First-principles data

compound	system	method	remark	result
cleavage of the Si-N bond in Si(NHSiH₃)F₂-NHSiH₃ (Si3N4 cluster model) by aqueous F⁻ in the presence of NH₄⁺	associative reaction path, 1 M etchant as a preformed complex, 3 added explicit waters	PBE0-D3(BJ)/SMD//B3LYP-D4	this method missed its lab check	relative Gibbs energy of intermediate 3 (adduct, 25 °C, separated reactants = 0) 31.7 kJ/mol; Gibbs free energy of the fourth transition state (Si-N bond cleavage) relative to the separated reactants at 25 °C 44.8 kJ/mol; Gibbs free energy of the product complex relative to the separated reactants at 25 °C -30.0 kJ/mol
Si(OH)₃-OSi(CH₃)₃ (cluster model of a silylated oxide or low-k film) undergoing Si-O bond cleavage in water by HF with H₃O⁺	associative reaction path, 1 M etchant as a preformed complex, 3 added explicit waters	ωB97M-V/SMD//B3LYP-D4	this method missed its lab check	relative Gibbs energy of intermediate 3 (adduct, 25 °C, separated reactants = 0) 29.3 kJ/mol; Gibbs free energy of the fourth transition state (Si-O bond cleavage) relative to the separated reactants at 25 °C 34.0 kJ/mol; Gibbs free energy of the product complex relative to the separated reactants at 25 °C 13.2 kJ/mol
Si-Si bond cleavage in SiF₃-SiH₂OH (a cluster model of silicon) by HF₂⁻ in aqueous solution	3 additional explicit H₂O, etchant at 1 mol L⁻¹, associative reaction path	PBE0-D3(BJ)/SMD//B3LYP-D4	this method missed its lab check	ΔG(INT3) vs. separated reactants (bond broken, new group on the center, 25 °C) 30.0 kJ/mol; free energy of the fourth transition state (forming the Si–O bond) with respect to the isolated reactants at 25 °C 42.8 kJ/mol; fourth-intermediate Gibbs energy measured from the separated reactants, with the bond broken and a new group on the center, 25 °C 22.5 kJ/mol; free energy of TS5 (3 H transfers) relative to isolated reactants at 25 °C 29.4 kJ/mol; Gibbs free energy of the product complex relative to the separated reactants at 25 °C -146.3 kJ/mol
joint attack of HF and H₃O⁺ on SiF₃-OAl(OH)₂(H₂O) (a cluster representing aluminum silicate) that breaks the Si–O bond in water	associative reaction path, 1 M etchant as a preformed complex, 3 added explicit waters	PBE0-D3(BJ)/SMD//B3LYP-D4	this method missed its lab check; includes the metal's uptake of water; the metal may hold too few waters; forms with a further bridge, which can be much lower, were left out	relative Gibbs energy of intermediate 3 (adduct, 25 °C, separated reactants = 0) -48.1 kJ/mol; G_rel of the 4th TS (2 hydrogen transfers, 25 °C, zero at separated reactants) -43.6 kJ/mol; free energy ΔG of the fourth reaction intermediate referenced to infinitely separated reactants (adduct, 25 °C) -58.1 kJ/mol; relative Gibbs energy of transition state 5 (Si–O scission, 25 °C, separated reactants = 0) -10.8 kJ/mol; Gibbs free energy of the product complex relative to the separated reactants at 25 °C -34.1 kJ/mol
cleavage by F⁻ with NH₄⁺ of the Si–O bond of Si(NH₂)₃–OSiH₃, a silicon oxynitride cluster, in aqueous medium	associative reaction path, 1 M etchant as a preformed complex, 3 added explicit waters	r2SCAN-D4/SMD//B3LYP-D4	this method missed its lab check	relative Gibbs energy of intermediate 3 (adduct, 25 °C, separated reactants = 0) -32.0 kJ/mol; Gibbs free energy of the fourth transition state (Si-O bond cleavage) relative to the separated reactants at 25 °C 23.2 kJ/mol; Gibbs free energy of the product complex relative to the separated reactants at 25 °C -21.0 kJ/mol
Si–O bond-breaking reaction of the OH⁻ anion with the gallium silicate cluster SiF₃-OGa(OH)₂(H₂O) in water	3 additional explicit H₂O, etchant at 1 mol L⁻¹, associative reaction path	r2SCAN-D4/SMD//B3LYP-D4	this method missed its lab check; includes the metal's uptake of water; the metal may hold too few waters; forms with a further bridge, which can be much lower, were left out	relative Gibbs energy of intermediate 3 (adduct, 25 °C, separated reactants = 0) -75.1 kJ/mol; Gibbs free energy of the product complex relative to the separated reactants at 25 °C -74.7 kJ/mol